Simulation summary

Compound & Space group & System & Method & Remark & Result \\
\hline
SrCaZnN2 & I4mm & electrons & r²SCAN+SOC & The undoped crystal's own electrons and holes change the coefficient by 10 μV/K or more up to 10¹⁸ per cm³ at 900 K, and the second set's often at heavier doping and lower temperature too. Those values hang on the gap, and on giving electrons and holes the same relaxation time. r2SCAN usually makes a gap too narrow. HSE06 gives these bands a gap of 1.68 eV & S (600 K, doping 1e+18 cm⁻³) -748 μV/K; S (600 K, doping 1e+19 cm⁻³) -550 μV/K; S (600 K, doping 1e+20 cm⁻³) -354 μV/K; S (600 K, doping 1e+21 cm⁻³) -172 μV/K \\
alpha-BaAl2Ge2 & - & holes & HSE06+SOC & - & S (600 K, doping 1e+18 cm⁻³) -24 μV/K; S (600 K, doping 1e+19 cm⁻³) -19 μV/K; S (600 K, doping 1e+20 cm⁻³) 30 μV/K; S (600 K, doping 1e+21 cm⁻³) 46 μV/K \\
InGa4Sb5 & R3m & holes & HSE06+SOC & - & S (600 K, doping 1e+18 cm⁻³) 177 μV/K; S (600 K, doping 1e+19 cm⁻³) 242 μV/K; S (600 K, doping 1e+20 cm⁻³) 98 μV/K \\
Ru2SeS3 & P21 & electrons & r²SCAN+SOC & The undoped crystal's own electrons and holes change the coefficient by 10 μV/K or more up to 10¹⁹ per cm³ at 900 K, and the second set's often at heavier doping and lower temperature too. Those values hang on the gap, and on giving electrons and holes the same relaxation time. r2SCAN usually makes a gap too narrow. HSE06 gives these bands a gap of 1.45 eV & S (600 K, doping 1e+18 cm⁻³) -446 μV/K; S (600 K, doping 1e+19 cm⁻³) -261 μV/K; S (600 K, doping 1e+20 cm⁻³) -99 μV/K \\
WMo2Te2Se4 & P3m1 & holes & r²SCAN+SOC & The undoped crystal's own electrons and holes change the coefficient by 10 μV/K or more up to 10¹⁹ per cm³ at 600 K and up to 10²⁰ at 900 K, and the second set's often at heavier doping and lower temperature too. Those values, of which some even have their sign reversed, hang on the gap, and on giving electrons and holes the same relaxation time. r2SCAN usually makes a gap too narrow. HSE06 gives these bands a gap of 0.69 eV & S (600 K, doping 1e+18 cm⁻³) 194 μV/K; S (600 K, doping 1e+19 cm⁻³) 457 μV/K; S (600 K, doping 1e+20 cm⁻³) 273 μV/K; S (600 K, doping 1e+21 cm⁻³) 90 μV/K \\
Zn2Ta2O7 & C2/m & holes & HSE06+SOC & - & S (600 K, doping 1e+18 cm⁻³) 792 μV/K; S (600 K, doping 1e+19 cm⁻³) 594 μV/K; S (600 K, doping 1e+20 cm⁻³) 396 μV/K; S (600 K, doping 1e+21 cm⁻³) 202 μV/K \\
rhombohedral alite (tricalcium silicate) & - & electrons & r²SCAN+SOC & - & S (600 K, doping 1e+18 cm⁻³) -492 μV/K; S (600 K, doping 1e+19 cm⁻³) -296 μV/K; S (600 K, doping 1e+20 cm⁻³) -123 μV/K \\
La2MgTiO6 & P21/c & electrons & HSE06+SOC & - & S (600 K, doping 1e+18 cm⁻³) -776 μV/K; S (600 K, doping 1e+19 cm⁻³) -578 μV/K; S (600 K, doping 1e+20 cm⁻³) -382 μV/K; S (600 K, doping 1e+21 cm⁻³) -199 μV/K \\
Ag2HgSnSe3S & Cm & electrons & HSE06+SOC & - & S (600 K, doping 1e+18 cm⁻³) -286 μV/K; S (600 K, doping 1e+19 cm⁻³) -123 μV/K \\
indium(III) selenide & P-3m1 & electrons & r²SCAN+SOC & The undoped crystal's own electrons and holes change the coefficient by 10 μV/K or more up to 10¹⁸ per cm³ at 300 K, up to 10¹⁹ at 600 K and up to 10²⁰ at 900 K, and the second set's often at heavier doping and lower temperature too. Those values hang on the gap, and on giving electrons and holes the same relaxation time. r2SCAN usually makes a gap too narrow. HSE06 gives these bands a gap of 0.60 eV & S (600 K, doping 1e+18 cm⁻³) -128 μV/K; S (600 K, doping 1e+19 cm⁻³) -203 μV/K; S (600 K, doping 1e+20 cm⁻³) -139 μV/K \\
Sr2PtO3 & Immm & holes & r²SCAN+SOC & The undoped crystal's own electrons and holes change the coefficient by 10 μV/K or more up to 10¹⁹ per cm³ at 600 K and up to 10²⁰ at 900 K, and the second set's often at heavier doping and lower temperature too. Those values, of which some even have their sign reversed, hang on the gap, and on giving electrons and holes the same relaxation time. r2SCAN usually makes a gap too narrow. HSE06 gives these bands a gap of 1.98 eV & S (600 K, doping 1e+18 cm⁻³) -132 μV/K; S (600 K, doping 1e+19 cm⁻³) 512 μV/K; S (600 K, doping 1e+20 cm⁻³) 377 μV/K; S (600 K, doping 1e+21 cm⁻³) 175 μV/K \\
anhydrite (calcium sulfate) & Cmcm & holes & r²SCAN+SOC & - & S (600 K, doping 1e+18 cm⁻³) 813 μV/K; S (600 K, doping 1e+19 cm⁻³) 615 μV/K; S (600 K, doping 1e+20 cm⁻³) 418 μV/K; S (600 K, doping 1e+21 cm⁻³) 227 μV/K \\